DFT results

compound; space group; theory; enthalpy of formation [eV/atom]
AgTi₂NbS₆ (silver titanium niobium sulfide); R3̄, no. 148; r²SCAN+rVV10; -1.2
SrSiF₆; R3̄, no. 148; DFT-r2SCAN; -3.8